First-principles data

* Ba3CaRu4O12 (Amm2): DFT-r2SCAN N(E) within ~0.4 eV of EF 0.295 states/eV per atom, spin polarisation near the Fermi level -67.99 %, largest local spin magnetic moment μ_spin 1.389 μB